1. rhombohedral ScGaO3 [#161]: PBE0 theoretical direct gap E_g,dir 6.034 eV
2. Ba2MgCl4I2 [I4/mmm]: rSCAN theoretical direct gap E_g,dir 4.140 eV
3. triclinic HfSiGe2O8 [#2]: HSE06@PBE theoretical direct gap E_g,dir 3.887 eV
4. monoclinic MgZnSi2N4 [#7], at a pressure of 20 GPa: PBEsol theoretical direct gap E_g,dir 4.694 eV